Simulation summary

According to transition-state theory on HSE06-D3(BJ)//r2SCAN+rVV10 with a ωB97M-V cluster correction, the reaction O-Zr(C5H5)(OH)2* + H2O → O-Zr(OH)3* + CpH (co-reactant's ligand exchange; following O-H* + ZrCp(NMe2)3 → O-Zr(C5H5)(NMe2)2* + HNMe2 and then O-Zr(C5H5)(NMe2)2* + H2O → O-Zr(C5H5)(NMe2)(OH)* + HNMe2 and then O-Zr(C5H5)(NMe2)(OH)* + H2O → O-Zr(C5H5)(OH)2* + HNMe2; the grafted Zr is bonded to one O of the surface) on SiO<sub>2</sub>(101) (α-cristobalite, 4.9 single silanols/nm²) (1.63 nm² supercell) (remark: r2SCAN+rVV10 missed its lab check on barriers; a higher saddle may lie on the way; a lower path may exist) has a log10 of the rate of crossing the barrier in s⁻¹ (from the gas at 1 Torr, per free site, 100 °C) of -3.8, a log10 of the rate of crossing the barrier in s⁻¹ (from the gas at 1 Torr, per free site, 200 °C) of -2.6, a log10 of the rate of crossing the barrier in s⁻¹ (from the gas at 1 Torr, per free site, 300 °C) of -1.8, a log10 of the rate of crossing the barrier in s⁻¹ (from the gas at 1 Torr, per free site, 400 °C) of -1.2, a log10 of the rate constant of crossing the barrier in s⁻¹ (from the adsorbed state, 100 °C) of -2.0 and a log10 of the rate constant of crossing the barrier in s⁻¹ (from the adsorbed state, 200 °C) of 1.2.